Simulation summary

## amorphous SiO2 with 4.1×10¹⁴ OH/cm², reaction O-H* + HfCp2Me2 → O-Hf(C5H5)2Me* + CH4 (HfCp2Me2 = bis(cyclopentadienyl)dimethylhafnium) at a full inhibitor layer of (dimethylamino)trimethylsilane (bound by SiMe3(NMe2) + H* → SiC3H9* + C2H7N; 2.8 per nm²), lateral cell area 1.45 nm², under 10 Pa of gas
transition-state theory on r²SCAN+rVV10 results
remark: not checked against measurements; an upper limit; from a constrained structure, not a true saddle; one patch of a glass that a learned potential made; the final products' energy is unknown; the slab has a lower form; the true top may be higher; with estimated vibrations
base-10 logarithm of the per-site net rate in s⁻¹ at 150 °C, assuming no competing reactions: -25.2
base-10 logarithm of the per-site net rate in s⁻¹ at 250 °C, assuming no competing reactions: -20.7
base-10 logarithm of the per-site net rate in s⁻¹ at 350 °C, assuming no competing reactions: -17.7

## clean ruthenium (0001) surface, reaction Hf(NMe2)4 → C8H23HfN4* + H* (by C-H scission; Hf(NMe2)4 = tetrakis(dimethylamido)hafnium) at a full inhibitor layer of methanesulfonic acid (bound by MeSO3H → CH3SO3* + ½ H2; 5.7 per nm²), lateral cell area 1.57 nm², under 10 Pa of gas
transition-state theory on rev-vdW-DF2//r²SCAN+rVV10 results
remark: not checked against measurements; a product has no bond to the surface, and might desorb; an inhibitor lifts off the surface, over an unknown barrier; assumes that the H is carried off; includes a rearrangement of the surface; the inhibitors move aside, over an unknown barrier; with estimated vibrations
base-10 logarithm of the per-site net rate in s⁻¹ at 150 °C, assuming no competing reactions: -8.0
base-10 logarithm of the per-site net rate in s⁻¹ at 250 °C, assuming no competing reactions: -7.8
base-10 logarithm of the per-site net rate in s⁻¹ at 350 °C, assuming no competing reactions: -7.6

## amorphous Al2O3 with 7.2×10¹⁴ OH/cm², reaction [C2H3O2]* + Mo(cht)(CO)3 → [C2H3O2]Mo(cht)(CO)2* + CO (Mo(cht)(CO)3 = tricarbonyl(cycloheptatriene)molybdenum) at a full inhibitor layer of acetic acid (bound by AcOH + OH* → C2H3O2* + H2O; 5.4 per nm²), less one molecule per cell,, lateral cell area 1.11 nm², under 10 Pa of gas
transition-state theory on rev-vdW-DF2//r²SCAN+rVV10 results
remark: not checked against measurements; from a constrained structure, not a true saddle; one patch of a glass that a learned potential made; the reference layer relaxed to a lower form; the slab has a lower form; with estimated vibrations
base-10 logarithm of the per-site net rate in s⁻¹ at 150 °C, assuming no competing reactions: -15.3
base-10 logarithm of the per-site net rate in s⁻¹ at 250 °C, assuming no competing reactions: -12.8
base-10 logarithm of the per-site net rate in s⁻¹ at 350 °C, assuming no competing reactions: -11.1

## bare W(110), reaction [S]* + HfCp(OMe)3 → OMe* + [S]Hf(C5H5)(OMe)2 (HfCp(OMe)3 = (cyclopentadienyl)trimethoxohafnium) at a full inhibitor layer of butanethiol (bound by BuSH → C4H9* + S* + ½ H2; 2.7 per nm²), 1.48 nm² cell, gas at 10 Pa
transition-state theory on r²SCAN+rVV10 results
remark: not checked against measurements; no saddle was found; the products lie above the transition state; with estimated vibrations
base-10 logarithm of the per-site net rate in s⁻¹ at 150 °C, assuming no competing reactions: -49.1
base-10 logarithm of the per-site net rate in s⁻¹ at 250 °C, assuming no competing reactions: -39.1
base-10 logarithm of the per-site net rate in s⁻¹ at 350 °C, assuming no competing reactions: -32.3